tetragonal MoSi₂ (moly disilicide) (I4/mmm), cleavage through a sheet of Nb on Mo sites in the (001) plane, C11b structure, 2.44 Nb per nm² or 1 per 4 primitive cells of the plane, charge-neutral cell, cleaved between atomic planes 1.33 Å apart, Si-terminated on both sides
functional: r2SCAN meta-GGA
remark: not checked against measurements
change in relaxed work of separation per Nb atom (bulk-to-surface segregation energy, negative if embrittling): -0.42 eV
relative shift of the relaxed separation work from the pure-crystal value: -3.4 %
Griffith work of fracture after relaxation (both fracture surfaces together): 4.76 J m⁻²